Computed values

HSE run on 4H-SiC (No. 186), H-Ge pair (H_i–Ge_Si), 4H polytype, charge 0, spin 1/2, on the quasi-cubic site of Si, about Cs symmetry, nucleus: C with 4 Si at 1.89 to 1.91 Å and 1 H at 2.09 Å, 2.09 Å from the atom with the most spin (remark: this charge is never the stable one) finished: ¹³C hyperfine tensor eigenvalue with the smallest absolute value = 14.5 MHz, principal ¹³C hyperfine coupling constant of intermediate magnitude = 14.5 MHz, largest-magnitude principal value of the ¹³C hyperfine tensor = 28.6 MHz, core spin-polarisation contribution to the ¹³C Fermi contact term = -4.01 MHz